InGaZnO₄ quenched into the amorphous state at 270 K ps⁻¹, O atom (bonded to 1 In, 1 Ga and 2 Zn; 2.87 Å from the defect) at an O vacancy holding one H (charge -1; as H on metal; the missing O was bonded to 1 In, 1 Ga and 2 Zn; nearest metals Ga at 1.9 Å, Zn at 2.1 Å, In at 2.3 Å, Ga at 2.4 Å and Zn at 2.5 Å)
functional: HSE06 on r2SCAN geometries
remark: such values missed their lab check; a learned potential made the glass; metals trap two of the electrons, and in HSE06 such forms are almost never as stable as charge +1
quadrupole coupling C_Q of ¹⁷O: -3.63 MHz

OH-terminated amorphous TiO₂ (4.1 OH nm⁻²), reaction O-H* + HfCl4 → O-HfCl3* + HCl at a full inhibitor layer of acetylacetone (enol) (bound by Hacac + OH* → C5H7O2* + H2O; 2.0 per nm²), simulation cell cross-section 1.46 nm²
functional: rev-vdW-DF2//r2SCAN+rVV10
remark: not checked against measurements; one patch of a glass that a learned potential made
transition-state energy (relative to the separated reactants): -0.88 eV
activation barrier (from the adsorbed state): 0.73 eV
shift of the transition-state energy by the inhibitor (inhibited less uninhibited surface, each at its best site): 0.30 eV
reaction energy (from the separated reactants to the adsorbed products): -1.21 eV
reaction energy (from the separated reactants to the separated products): -0.81 eV

OH-terminated amorphous SiO₂ (4.1 OH nm⁻²), reaction W(CO)6 → W(CO)5* + CO at a full inhibitor layer of (dimethylamino)trimethylsilane (bound by SiMe3(NMe2) + H* → SiC3H9* + C2H7N; 2.8 per nm²), cell footprint 1.45 nm², gas pressure set to 10 Pa
functional: transition-state theory on optB88-vdW//r2SCAN+rVV10
remark: not checked against measurements; an unconfirmed saddle; one patch of a glass that a learned potential made; the slab has a lower form; with estimated vibrations
Arrhenius activation energy of the reaction from the adsorbed state (250 °C): 2.09 eV
log10 of the rate constant of the reaction from the adsorbed state in s⁻¹ (250 °C): -8.1
log10 of the reverse rate constant in s⁻¹ (250 °C): 8.2
log10 of the reaction probability per collision (250 °C): -18.6

sapphire (aluminum(III) oxide), aluminum-site vacancy complexed with interstitial hydrogen, charge -1, spin 1/2, about C1 symmetry, nucleus: Al with 6 O at 1.82 to 1.98 Å, 1.93 Å from the atom with the most spin
functional: HSE06 hybrid DFT
remark: the isotropic part lacks core polarization
principal ²⁷Al hyperfine value (smallest in size): -21.1 MHz
principal ²⁷Al hyperfine value (middle in size): -24.4 MHz
principal ²⁷Al hyperfine value (largest in size): -24.5 MHz